First-principles data

r2SCAN on HSE06 geometries gives the sulfur-copper pair (S_O–Cu_i) in low quartz (silica) (charge 0, spin 1/2, about C1 symmetry, nucleus: Cu with 2 O at 2.15 to 2.22 Å, 1 S at 2.22 Å and 1 Si at 2.26 Å, part of the defect and with the most spin) (remark: not checked against measurements; this charge is never the stable one) a quadrupole coupling eQVzz/h of ⁶³Cu of -20.8 MHz.